First-principles data

* Y2AgAu3Al4 [#115]: r²SCAN unscreened plasma energy of free electrons 5.40 eV, least unscreened plasma energy over polarisations 4.51 eV, lowest plasmon 12.27 eV, plasmonic quality −ε1/ε2 at 633 nm 0.52, sunlight absorbed by an opaque piece 38 %, daylight through a 10 nm film 40 %
* AgMgScF6 [#163]: r²SCAN nearest neighbours (Mg–F) 1.99 Å, nearest neighbours (Sc–F) 2.02 Å, nearest neighbours (Ag–F) 2.48 Å
* C8H10N4NiO6 [#14]: r²SCAN+rVV10 volume 9.3 Å³/atom
* Mg8Ni2In3 [#65]: r²SCAN permittivity at 633 nm (ε1) -13, permittivity at 633 nm (ε2) 24